First-principles data

With r²SCAN+rVV10 with HSE06 band edges, we obtain for BiOBr/BiTeCl bilayer (remark: this method failed a lab check: barrier for holes) a barrier height for holes going from BiTeCl to BiOBr of 0.716 eV.
With r²SCAN+rVV10 with HSE06 band edges, we obtain for MoSe2/Bi2Te3 bilayer (remark: this method failed a lab check: barrier for holes) a barrier height for holes going from Bi2Te3 to MoSe2 of 0.049 eV.
Calculations on PbBi2Te4 on MoTe2 with r²SCAN+rVV10 with HSE06 band edges (remark: unreliable, as it has next to no gap; this method failed a lab check: barrier for holes) yield a barrier height for holes going from MoTe2 to PbBi2Te4 of 0.361 eV.
With r²SCAN+rVV10 with HSE06 band edges, we obtain for GeI2 on BiTeBr (remark: this method failed a lab check: barrier for holes) a barrier height for holes going from BiTeBr to GeI2 of -0.657 eV.
Calculations on WSi2N4 on BiTeCl with r²SCAN+rVV10 with HSE06 band edges (remark: unreliable, as it has next to no gap; this method failed a lab check: barrier for holes) yield a barrier height for holes going from BiTeCl to WSi2N4 of -1.518 eV.
With r²SCAN+rVV10 with HSE06 band edges, we obtain for Bi2Te2Se on GaTe (remark: this method failed a lab check: barrier for holes) a barrier height for holes going from GaTe to Bi2Te2Se of -0.083 eV.